First-principles data

crystal & symmetry & case & method & remark & result & measured \\
\hline
Nb3WO8 & P1 & - & DFT (r2SCAN) & - & formation energy -2.60 eV/atom & - \\
γ-Co₂SiO₄ & - & element: Co & PBEsol+U+V (U and V by linear response) & - & largest moment of an atom by PBEsol+U+V 2.62 μB & - \\
ThGeTe & P4/nmm & - & r2SCAN+rVV10 & - & volume 27.2 Å³/atom & - \\
La₈Ni₂Sb₅ & I4̄ & - & DFT (r2SCAN) & - & formation energy -1.04 eV/atom & - \\
NdIrSi₃ & I4mm & - & DFT (PBE) & - & bulk modulus 128 GPa & - \\
NaHoO₂ & R3̄m & - & hybrid DFT (HSE06) & 4f levels left out & computed band gap 5.80 eV & - \\
SnBiAsTe & F-43m & - & r2SCAN+rVV10 & - & volume 28.8 Å³/atom & - \\
Tl₂Pb₃Se₄ & C2/m & - & r2SCAN+rVV10 & - & formation energy -0.55 eV/atom & - \\
KCo2Te2 & I4/mmm & double counting: fixed, kelvin: 600 & PBEsol+DMFT at 600 K with a fixed double counting, paramagnetic & - & paramagnet's gap by DMFT 0.0 eV; mass enhancement by DMFT 2.0; electronic heat capacity coefficient γ by DMFT, per formula unit 42.9 mJ/(mol K²); paramagnet's largest lasting local moment along one axis by DMFT 0.7 μB; largest instantaneous local moment along one axis by DMFT 1.56 μB & - \\
Mn₅Si₂P & I4/mcm & - & DFT (r2SCAN) & - & largest atomic moment 3.09 μB; magnetisation 0.00 T; size of the spin polarisation at Fermi level 0.0 %; lead of parallel spins over the best other order -24 meV per magnetic atom & - \\
BaTi(BO3)2 & P63/m & - & r2SCAN+rVV10 & - & density 4.21 g/cm³; energy above competing phases 10 meV/atom; cohesive energy 6.78 eV/atom & - \\
CoF₃ & C2/m & - & PBE+U & - & formation energy -2.15 eV/atom & CoF3 (R-3c): formation enthalpy = -811.2 kJ/mol (298 K) \\
K₂NiBr₆ & P3̄m1 & - & hybrid DFT (HSE06) & - & computed band gap 0.96 eV & - \\
LaYIr₄P₄ & P4mm & - & DFT (r2SCAN) & - & bulk modulus 193 GPa & - \\
Mn₂VOF₅ & P1 & - & r2SCAN+U & - & largest atomic moment 4.23 μB; magnetisation 0.00 T; lead of parallel spins over the best other order -6 meV per magnetic atom & - \\
AcFeO₃ & Imma & - & hybrid DFT (HSE06) & - & formation energy -2.72 eV/atom & - \\
Mn₂Pt₅Zn & P4/mmm & - & DFT (r2SCAN) & - & formation energy -0.56 eV/atom & - \\
CsKHgSe₂ & Pmc2₁ & - & r2SCAN+rVV10 & - & magnetic moment 0.00 μB/atom & - \\
RbTlIn₂S₄ & P4/mcc & - & DFT (r2SCAN) & - & density 5.00 g/cm³; energy above competing phases 30 meV/atom; cohesive energy 3.34 eV/atom & - \\
B2 YAu & Pm3̄m & - & DFT (r2SCAN) & - & bulk modulus 95 GPa & - \\
Rb₂TiTeS₂ & Cmcm & - & DFT (r2SCAN) & - & electronic permittivity by r2SCAN 5.56 & - \\
Eu4H3Cl5 & P-42m & - & DFT (PBE) & - & density 5.17 g/cm³; energy above competing phases 64 meV/atom; cohesive energy 3.50 eV/atom & - \\
ScMgIn & P3m1 & (112̄0) face & DFT (r2SCAN) & - & work function 3.93 eV & - \\
Na₂C₂ & C2/m & - & DFT (r2SCAN) & - & density 1.60 g/cm³; energy above competing phases 152 meV/atom & Na2C2 (I41/acd): density = 1.6 g/cm³ (X-ray) \\